Calculations on Bi2PoSe2 [R3m] with r2SCAN+rVV10 yield an electron band mass of 0.15 m0.
Calculations on Sc2BiSbTe6 [Pm] with r2SCAN+rVV10 (remark: doubtful) yield an electron band mass of 0.86 m0.
With optB88-vdW, we obtain for a nanosheet of WSTe [Pm] (2-layer-thick film) an electron band mass of 0.42 m0.
Calculations on ordered Ga0.8Al0.2As [Cm] with DFT-LDA yield an electron band mass of 0.04 m0.
With r2SCAN meta-GGA, we obtain for Cs2N3Br [P4/mbm] an electron band mass of 0.71 m0.
Calculations on KSeO4F [P-1] with DFT (PBEsol) yield an electron band mass of 2.57 m0.
With r2SCAN+D3(BJ)-ATM+SOC, we obtain for Sn3PtS8 [P-3m1] an electron band mass of 1.35 m0.
Calculations on Mg2Pb2Se3Te [P1] with MS1 (remark: doubtful) yield an electron band mass of 0.30 m0.
With TASK, we obtain for ordered Hf0.75Zr0.25SeH2 [R3m] (remark: doubtful) an electron band mass of 0.47 m0.
Calculations on Ge2Sn2Se3Te [Amm2] with r2SCAN meta-GGA yield an electron band mass of 0.23 m0.
Calculations on Cu2HfSe2S [P2_1/m] with vdW-DF3-opt1 yield an electron band mass of 0.47 m0.
Calculations on Zn3S2Te [Imm2] with MS1 yield an electron band mass of 0.15 m0.
With r2SCAN meta-GGA, we obtain for SrLaAgSTe2 [Cmcm] an electron band mass of 0.61 m0.
With r2SCAN meta-GGA, we obtain for Al8N4AsP3 [Cm] (remark: doubtful) an electron band mass of 0.26 m0.
With r2SCAN meta-GGA, we obtain for Cs3Rb2CuBiSb [R3m] an electron band mass of 0.20 m0.
With rev-vdW-DF2, we obtain for Sr7PbO8 [Fm-3m] an electron band mass of 0.61 m0.